PBEsol gives Y3Ag2Al (P-3m1) an E_f of -0.38 eV per atom.

PBEsol gives CaCu2Au3 (P6/mmm) (remark: without LO-TO splitting) a maximum zone-center phonon frequency (no LO-TO splitting) of 238 cm^-1.

HSE06 predicts that Li2HgCl4 (I-42m) (at 0.5 GPa) has a calculated band gap of 4.28 eV.

MS2 gives V4GaSiN2 (P-6m2) (remark: doubtful: it includes the strain energy of another functional's geometry) an E_f of -0.74 eV per atom.